Computed values

zirconium vanadium cobalt hydride Zr$_2$VCoH$_6$ (Amm2) | DFT-PBE | electronic DOS in a window of about ±0.2 eV centered on the Fermi energy: 0.441 states/eV per atom | spin polarisation near the Fermi level: -15.64 % | highest spin moment of any atom: 0.640 Bohr magnetons
PdCoNi (P3m1) | DFT-PBEsol (remark: doubtful) | electronic DOS in a window of about ±0.4 eV centered on the Fermi energy: 1.164 states/eV per atom
Cd1 Hg1 S1 Se1 (R3m) | DFT-PBE | E$_f$: -0.4 eV/atom
intermetallic RhCoNiAl$_3$ (Immm) | DFT-PBEsol | a: 4.104 Å | lattice parameter b: 5.801 Å | unit cell dimension c: 12.32 Å | mass per unit volume: 6.825 g/cm³ | nearest-neighbor distance averaged over all atoms: 2.480 Å | average distance between Ni and its 14 nearest neighbours: 2.682 Å
SnF2 (P41212), (001) surface, 10.7 Å film | RPBE | EA: 2.1 eV
rhombohedral Sb (R-3m), (11-20) surface, 6.5 Å film | DFT-PBE (remark: doubtful: it includes the strain energy of another functional's geometry) | E$_{surf}$: 0.4 J/m²
niobium tungsten carbide NbWC (P3m1) | DFT-PBEsol (remark: without LO-TO splitting) | maximum zone-center phonon frequency (no LO-TO splitting): 669 cm^-1
intermetallic CuAl$_3$ (C2/m), B$_{Al}$ (next to 9 Al and 3 Cu), 1/27 substitution | DFT-PBEsol | a: 4.956 Å | lattice parameter b: 2.805 Å | unit cell dimension c: 8.591 Å | doped-site bond distance d$_{avg}$, averaged over the 12 nearest neighbours: 2.702 Å | ΔV/V (per-atom volumes): -0.597 %
cadmium tin sulfide CdSnS$_2$ (R3m), two-dimensional structure, N = 2 layers | PBE+D3(BJ) (remark: doubtful) | IP: 4.9 eV
Cl2 Cu2 P2 W1 (Fmm2) | PBE+D3(BJ) | atomic volume: 21 Å3/atom
L11 PtCu, (10$\bar{1}$0)-oriented surface, 4.7 Å thin film | DFT-PBE | vacuum work function: 5.2 eV
GeSb2Te4 (R3m) | hybrid DFT (HSE06) | calculated bandgap energy: 0.4 eV
niobium molybdenum iridium silicide NbMoIr$_2$Si$_2$ (Pmc2$_1$) | SevenNet-l3i5 (machine-learned potential) | Hill-averaged shear modulus G$_H$: 63.90 GPa | Hill-averaged Young's modulus: 174.9 GPa | highest Gamma-point phonon wavenumber of the calculated cell: 417.2 cm^-1 | ν$_H$: 0.368 | longitudinal sound velocity v$_l$ (polycrystalline): 5.104 km s⁻¹ | polycrystalline transverse sound velocity: 2.331 km s⁻¹
BiSb5Se3Te6 (Cm) | PBE+D3(BJ) | average interlayer spacing: 9.804 Å
intermetallic RuNiCu (I4mm), (110)-oriented surface, 5.5 Å thin film | DFT (r2SCAN) | vacuum work function: 4.7 eV
trigonal Te, (0001)-oriented surface, 5.9 Å thin film | HSE06+D3(BJ) | IP: 5.6 eV [measured: Te (P3121): ionisation energy = 4.9 eV (photoemission threshold)]
β-Sn3N4 (P63/m), C substituting for N (site 2 of 2), 1 in 16 | DFT-PBE | a: 9.002 Å | unit cell dimension c: 3.465 Å | doped-site bond distance d$_{avg}$, averaged over the 3 nearest neighbours: 2.125 Å | ΔV/V (per-atom volumes): 1.171 %
ordered CdS$_{0.6}$Se$_{0.4}$ (Cm) | PET-OMat-S (machine-learned potential) | atomic volume: 28 Å3/atom
Al4AsP2Sb (Cm) | PET-OMat-S (machine-learned potential) | Hill-averaged shear modulus G$_H$: 38.93 GPa | Hill-averaged Young's modulus: 97.98 GPa | highest Gamma-point phonon wavenumber of the calculated cell: 416.6 cm^-1 | energy of mixing ΔE$_{mix}$ (reference states: Al$_4$As$_3$Sb and Al$_4$P$_3$Sb, both in space group Cm): -1.814 meV atom⁻¹
HfGe2Si3N8 (Pm) | optB88-vdW (remark: doubtful: it includes the strain energy of another functional's geometry) | E$_f$: -0.9 eV/atom
In3Al2P4As (R3m) | DFT (LDA) | c$_{13}$: 42.36 GPa | c$_{33}$: 142.2 GPa | c$_{44}$: 31.47 GPa
Ga1 In1 S1 Se1 (R3m), two-dimensional structure, 1 ML | PBE0@PBE | calculated bandgap energy: 2.9 eV
ordered Hf$_{0.75}$Zr$_{0.25}$N (Pm$\bar{3}$m) | DFT-PBEsol | longitudinal sound velocity v$_l$ (polycrystalline): 6.449 km s⁻¹ | polycrystalline transverse sound velocity: 3.712 km s⁻¹ | θ$_D$^el: 544.8 K
intermetallic RuCoCuAl$_3$ (Amm2), (010)-oriented surface, 4.1 Å thin film | PET-OMat-S (machine-learned potential) | E$_{surf}$: 1.8 J/m²
lanthanum iron phosphide LaFe$_4$P$_{12}$ (Im$\bar{3}$), neutral V$_{P}$, 34 atoms/cell | DFT (LDA) | electronic DOS in a window of about ±0.4 eV centered on the Fermi energy: 0.263 states/eV per atom
chalcopyrite CuInSe$_2$ (I$\bar{4}$2d), (110)-oriented surface, 8.1 Å thin film | DFT (LDA) | calculated smallest valence-to-conduction band gap at the same k-point: 0.612 eV [measured: bulk CuInSe2 (I-42d): band gap = 1.04 eV (298 K)]
rhenium nitride Re$_2$N (P6$_3$/mmc), neutral N$_{i}$, N-rich case, periodic cell with 24 atoms | DFT-PBE (remark: doubtful: it includes the strain energy of another functional's geometry) | defect formation energy: 2.8 eV
ordered Zr$_{0.5}$Ti$_{0.5}$Te$_2$ (P2/m) | DFT (LDA) (remark: doubtful: it includes the strain energy of another functional's geometry) | E$_f$: -0.8 eV/atom
Ta3Co3Ge2Si (P-62m) | DFT-PBE | net spin moment: 0.1 μB/atom
Al2Cu (P2/m), (001) surface, 6.5 Å film | MACE-MPA-0 (machine-learned potential) | E$_{surf}$: 0.9 J/m²
ordered Si$_{0.5}$Ge$_{0.5}$ (R$\bar{3}$m), (10$\bar{1}$0)-oriented surface, H-capped slab of thickness 6.9 Å | DFT-PBE | EA: 3.4 eV
cadmium chloride CdCl$_2$ (R$\bar{3}$m), two-dimensional structure, N = 2 layers | hybrid DFT (HSE06) | EA: 3.9 eV